Calculated properties

Formula	Symmetry	System	Functional	Remark	Result
CuBe₄O₄F	P3̄m1	temperature: 300, grain: 20, mass of: F, mass: 59.0	Boltzmann equation in r2SCAN+U, with F's mass set to 59	-	r2SCAN+U Boltzmann-transport lattice thermal conductivity κ_lat at room temperature, averaged over x, y and z, with the mass of one element artificially changed 106.87 W/m-K; κL along the highest-κL direction with one element's mass modified (BTE, r²SCAN+U, 300 K) 133.02 W/m-K; lattice thermal conductivity along the least conductive direction at room temperature (BTE, r2SCAN+U, atomic mass of one element modified) 54.56 W/m-K; ratio of highest to lowest directional lattice thermal conductivity at room temperature from the Boltzmann transport equation with r2SCAN+U and a modified atomic mass for one element 2.44; average isotopically pure lattice thermal conductivity at room temperature (BTE, r2SCAN+U, atomic mass of one element modified) 109.38 W/m-K; average frequency-normalised phonon broadening at room temperature from Boltzmann transport in r2SCAN+U with a modified mass for one element 0.36 %
magnesium nickel oxide (MgNiO₂)	R3̄m	temperature: 300, grain: 20, mass of: Mg, mass: 58.7	Boltzmann equation in r2SCAN+U, with Mg's mass set to 58.7	without scattering by spins	r2SCAN+U Boltzmann-transport lattice thermal conductivity κ_lat at room temperature, averaged over x, y and z, with the mass of one element artificially changed 25.60 W/m-K; κL along the highest-κL direction with one element's mass modified (BTE, r²SCAN+U, 300 K) 26.50 W/m-K; lattice thermal conductivity along the least conductive direction at room temperature (BTE, r2SCAN+U, atomic mass of one element modified) 25.16 W/m-K; ratio of highest to lowest directional lattice thermal conductivity at room temperature from the Boltzmann transport equation with r2SCAN+U and a modified atomic mass for one element 1.05; average isotopically pure lattice thermal conductivity at room temperature (BTE, r2SCAN+U, atomic mass of one element modified) 26.70 W/m-K; κL along a at room temperature (r2SCAN+U BTE, one element's mass changed) 25.16 W/m-K